DFT results

Formula & Symmetry & Theory & Remark & Result \\
\hline
TlPS$_2$TeSe & P1 & GGA-PBEsol & - & hole effective mass (harmonic mean over directions) 0.186 m0; Voigt–Reuss–Hill shear modulus 9.39 GPa; VRH Young's modulus 24.35 GPa; Poisson's ratio (Voigt–Reuss–Hill average) 0.296; longitudinal sound velocity v$_l$ (polycrystalline) 2.545 km s⁻¹ \\
LiNbIrIn & F-43m & GGA-PBEsol & - & hole effective mass (harmonic mean over directions) 0.251 m0; Voigt–Reuss–Hill shear modulus 76.51 GPa; VRH Young's modulus 199.7 GPa; elastic stiffness constant C$_{11}$ 235.6 GPa; elastic stiffness constant C$_{12}$ 138.1 GPa \\
BeAgVO$_4$ & I-4 & LDA+U & doubtful & hole effective mass (harmonic mean over directions) 2.495 m0 \\
Cd$_2$Mg$_5$S$_7$ & R3m & GGA-PBEsol & - & hole effective mass (harmonic mean over directions) 0.621 m0; Voigt–Reuss–Hill shear modulus 17.87 GPa; VRH Young's modulus 48.66 GPa; elastic stiffness constant C$_{11}$ 88.97 GPa; elastic stiffness constant C$_{12}$ 46.64 GPa \\
PbZnSeTe & Cc & r²SCAN & doubtful: this method may have relaxed the cell to another structure than the given one & hole effective mass (harmonic mean over directions) 0.492 m0; Voigt–Reuss–Hill shear modulus 10.73 GPa; VRH Young's modulus 28.79 GPa \\
BiPS$_2$I$_2$ & Pm & rVV10 & doubtful & hole effective mass (harmonic mean over directions) 0.923 m0 \\
MgAlNS & P4/mmm & LAK & - & hole effective mass (harmonic mean over directions) 0.378 m0 \\
SrCaSn$_3$O$_8$ & Cm & GGA-PBEsol & doubtful & hole effective mass (harmonic mean over directions) 4.708 m0 \\
Cs4ZnP2 & R-3m & r²SCAN & - & hole effective mass (harmonic mean over directions) 1.285 m0; maximum zone-centre vibrational frequency of the computational cell 413.1 cm⁻¹ \\
Pb$_4$SSe$_2$Te & R3m & MS1 & doubtful & hole effective mass (harmonic mean over directions) 0.122 m0 \\
MgCa$_2$S$_3$ & Immm & GGA-PBEsol & - & hole effective mass (harmonic mean over directions) 0.491 m0; Voigt–Reuss–Hill shear modulus 42.79 GPa; VRH Young's modulus 105.4 GPa; Poisson's ratio (Voigt–Reuss–Hill average) 0.232; longitudinal sound velocity v$_l$ (polycrystalline) 6.768 km s⁻¹ \\
Li$_4$Sr$_3$SnPbN$_6$ & Cm & MS0 & doubtful: the cell isn't fully relaxed & hole effective mass (harmonic mean over directions) 0.689 m0 \\
CsNaLi$_4$AsP & Pmm2 & r²SCAN & doubtful & hole effective mass (harmonic mean over directions) 0.495 m0 \\
Pb3ZnSe3Te & R3m & HSEsol & - & hole effective mass (harmonic mean over directions) 0.302 m0 \\
BaSrSn & F-43m & vdW-DF2 & doubtful & hole effective mass (harmonic mean over directions) 0.516 m0 \\
Sc$_2$GaAl$_3$P$_6$ & P31m & GGA-PBEsol & - & hole effective mass (harmonic mean over directions) 3.276 m0; Voigt–Reuss–Hill shear modulus 21.52 GPa; VRH Young's modulus 59.06 GPa; elastic stiffness constant C$_{11}$ 109.6 GPa; elastic stiffness constant C$_{12}$ 63.26 GPa; elastic stiffness constant C$_{13}$ 61.40 GPa \\
NaLiAl$_2$Te$_4$ & I-4 & GGA-PBEsol & - & hole effective mass (harmonic mean over directions) 0.491 m0; Voigt–Reuss–Hill shear modulus 8.06 GPa; VRH Young's modulus 21.96 GPa; elastic stiffness constant C$_{11}$ 43.09 GPa; elastic stiffness constant C$_{12}$ 20.14 GPa \\
PbCd2Se2S & Cm & rev-vdW-DF2 & doubtful & hole effective mass (harmonic mean over directions) 0.934 m0 \\
Mg$_2$Si$_2$P$_3$Sb & C2 & AM05 & - & hole effective mass (harmonic mean over directions) 0.287 m0 \\
ScInN$_2$ & P3m1 & WC & doubtful & hole effective mass (harmonic mean over directions) 0.556 m0 \\
MgWO$_4$ & P2$_1$/c & r2SCAN+rVV10 & doubtful & hole effective mass (harmonic mean over directions) 3.486 m0 \\
YNbO$_4$ & C2/m & GGA-PBEsol & doubtful & hole effective mass (harmonic mean over directions) 8.272 m0 \\
YTaO$_4$ & I-4m2 & GGA-PBEsol & - & hole effective mass (harmonic mean over directions) 2.900 m0 \\
BAl$_4$As$_4$Sb & Imm2 & LDA & doubtful & hole effective mass (harmonic mean over directions) 0.359 m0 \\